Calculated properties

With DFT-PBEsol, we obtain for NbHfCN (P4/mmm) an electronic DOS in a window of about ±0.2 eV centered on the Fermi energy of 0.349 states/eV per atom, an avg. Fermi velocity vF of 8.012 10⁵ m/s, a GH of 192.8 GPa, a polycrystalline Young's modulus (Hill) of 476.9 GPa, a stiffness matrix element C11 of 569.7 GPa and a stiffness matrix element C12 of 248.6 GPa.
With DFT (LDA), we obtain for ZrAgAl (P-6m2) (+0.75% uniaxial strain along [0001]) an electronic DOS in a window of about ±0.2 eV centered on the Fermi energy of 0.695 states/eV per atom and an avg. Fermi velocity vF of 3.610 10⁵ m/s.